Au3AsSe3 in R3c, #161 by PBEsol -> calculated band gap 0.43 eV
Mo3SSe3Te2 in Cm, #8 by rev-vdW-DF2 -> mean distance from the Mo site to its 6 nearest neighbours 2.618 Å
USn3 in P4/mmm, #123 by HSE06 -> magnetic moment 0.00 μB/atom
ScRuCuSn in F-43m by PET-OMat-S (machine-learned potential) -> longitudinal speed of sound in a polycrystal 4.513 km/s, transverse speed of sound in a polycrystal 1.821 km/s, elastic Debye temperature 240.3 K